With r2SCAN+rVV10, we obtain for Y-doped layered hexagonal AlN (8.33% of cation sites, layers held flat) (in-plane cell vectors of the wurtzite phase's (0001) plane scaled by +3% biaxial strain, one special quasi-random Al₄₄Y₄N₄₈ cell) (remark: not checked against measurements) an energy referenced to the wurtzite film of 207.9 meV per formula unit.
With r2SCAN+rVV10, we obtain for O-doped layered hexagonal AlN, held flat, with O on 6.25% of anion sites and 2.08% of cation sites vacant for compensation (clamped to the wurtzite phase's (0001) plane at -2% biaxial strain, Al47N45O3 cell) (remark: not checked against measurements) an energy referenced to the wurtzite film of 566.6 meV per formula unit.
With r2SCAN meta-GGA, we obtain for In-doped layered hexagonal GaN (8.33% of cation sites, layers held flat) (in-plane cell vectors of the wurtzite phase's (0001) plane scaled by +1% biaxial strain, one special quasi-random Ga₄₄In₄N₄₈ cell) (remark: not checked against measurements) an energy referenced to the wurtzite film of 513.1 meV per formula unit.
Calculations on (Mg, Hf) co-doped layered hexagonal AlN with 16.7% Mg and 16.7% Hf on the cation sites, layers held flat (in-plane cell vectors of the wurtzite phase's (0001) plane scaled by -1% biaxial strain, one special quasi-random Al₃₂Mg₈Hf₈N₄₈ cell) with DFT-LDA (remark: not checked against measurements) yield an energy referenced to the wurtzite film of 291.3 meV per formula unit.
Calculations on (Mg, Hf) co-doped layered hexagonal GaN with 8.33% Mg and 8.33% Hf on the cation sites, layers held flat (in-plane cell vectors of the wurtzite phase's (0001) plane scaled by 0% biaxial strain, one special quasi-random Ga₄₀Mg₄Hf₄N₄₈ cell) with DFT-LDA (remark: not checked against measurements) yield an energy referenced to the wurtzite film of 437.1 meV per formula unit.
Calculations on (Mg, Zr) co-doped layered hexagonal AlN with 8.33% Mg and 8.33% Zr on the cation sites, layers held flat (in-plane cell vectors of the wurtzite phase's (0001) plane scaled by 0% biaxial strain, one special quasi-random Al₄₀Mg₄Zr₄N₄₈ cell) with HSE06 on r2SCAN+rVV10 geometries (remark: not checked against measurements) yield an energy referenced to the wurtzite film of 317.5 meV per formula unit.
Calculations on O-doped layered hexagonal Al₀.₇₅Sc₀.₂₅N, held flat, with O on 6.25% of anion sites and 2.08% of cation sites vacant for compensation (in-plane cell vectors of the wurtzite phase's (0001) plane scaled by 0% biaxial strain, one special quasi-random Al₃₅Sc₁₂N₄₅O₃ cell) with r2SCAN meta-GGA (remark: not checked against measurements) yield an energy referenced to the wurtzite film of 291.8 meV per formula unit.
With DFT (PBEsol), we obtain for layered hexagonal (held flat) AlN with Zn on 16.7% of the cation sites and Ti on 16.7% of the cation sites (clamped to the wurtzite phase's (0001) plane at -2% biaxial strain, one quasi-random Al32Zn8Ti8N48 cell) (remark: not checked against measurements) an energy referenced to the wurtzite film of 442.9 meV per formula unit.
With r2SCAN+rVV10, we obtain for (Mg, Hf) co-doped layered hexagonal AlN with 8.33% Mg and 8.33% Hf on the cation sites, layers held flat (in-plane cell vectors of the wurtzite phase's (0001) plane scaled by -3% biaxial strain, one special quasi-random Al₄₀Mg₄Hf₄N₄₈ cell) (remark: not checked against measurements) an energy referenced to the wurtzite film of 562.2 meV per formula unit.
With r2SCAN meta-GGA, we obtain for layered hexagonal (held flat) GaN with Mg on 8.33% of the cation sites and Si on 8.33% of the cation sites (clamped to the wurtzite phase's (0001) plane at +2% biaxial strain, one quasi-random Ga40Mg4Si4N48 cell) (remark: not checked against measurements) an energy referenced to the wurtzite film of 446.7 meV per formula unit.
With DFT-LDA, we obtain for layered hexagonal (held flat) AlN with Zn on 8.33% of the cation sites and Hf on 8.33% of the cation sites (clamped to the wurtzite phase's (0001) plane at -2% biaxial strain, one quasi-random Al40Zn4Hf4N48 cell) (remark: not checked against measurements) an energy referenced to the wurtzite film of 485.0 meV per formula unit.
Calculations on planar-constrained hexagonal h-AlN doped with Hf on 6.25% of cation sites and charge-balanced by 2.08% cation vacancies (in-plane cell vectors of the wurtzite phase's (0001) plane scaled by -3% biaxial strain, one special quasi-random Al₄₄Hf₃N₄₈ cell) with r2SCAN+rVV10 (remark: not checked against measurements) yield an energy referenced to the wurtzite film of 580.8 meV per formula unit.
With r2SCAN meta-GGA, we obtain for planar-constrained hexagonal h-AlN doped with Zr on 6.25% of cation sites and charge-balanced by 2.08% cation vacancies (in-plane cell vectors of the wurtzite phase's (0001) plane scaled by -3% biaxial strain, one special quasi-random Al₄₄Zr₃N₄₈ cell) (remark: not checked against measurements) an energy referenced to the wurtzite film of 551.4 meV per formula unit.
Calculations on (Zn, Si) co-doped layered hexagonal GaN with 16.7% Zn and 16.7% Si on the cation sites, layers held flat (in-plane cell vectors of the wurtzite phase's (0001) plane scaled by +2% biaxial strain, one special quasi-random Ga₃₂Zn₈Si₈N₄₈ cell) with r2SCAN meta-GGA (remark: not checked against measurements) yield an energy referenced to the wurtzite film of 480.1 meV per formula unit.
With DFT-LDA, we obtain for layered hexagonal (held flat) GaN with Ca on 16.7% of the cation sites and Hf on 16.7% of the cation sites (clamped to the wurtzite phase's (0001) plane at -2% biaxial strain, one quasi-random Ga32Ca8Hf8N48 cell) (remark: not checked against measurements) an energy referenced to the wurtzite film of 411.0 meV per formula unit.
Calculations on (Zn, Zr) co-doped layered hexagonal AlN with 8.33% Zn and 8.33% Zr on the cation sites, layers held flat (in-plane cell vectors of the wurtzite phase's (0001) plane scaled by -2% biaxial strain, one special quasi-random Al₄₀Zn₄Zr₄N₄₈ cell) with r2SCAN meta-GGA (remark: not checked against measurements) yield an energy referenced to the wurtzite film of 503.9 meV per formula unit.
With HSE06 on r2SCAN+rVV10 geometries, we obtain for Ca-doped layered hexagonal ZnO (25% of cation sites, layers held flat) (in-plane cell vectors of the wurtzite phase's (0001) plane scaled by -3% biaxial strain, one special quasi-random Zn₃₆Ca₁₂O₄₈ cell) (remark: not checked against measurements) an energy referenced to the wurtzite film of 286.7 meV per formula unit.
With HSE06 on r2SCAN+rVV10 geometries, we obtain for layered hexagonal (held flat) AlN with Ca on 16.7% of the cation sites and Si on 16.7% of the cation sites (clamped to the wurtzite phase's (0001) plane at +2% biaxial strain, one quasi-random Al32Ca8Si8N48 cell) (remark: not checked against measurements) an energy referenced to the wurtzite film of 368.9 meV per formula unit.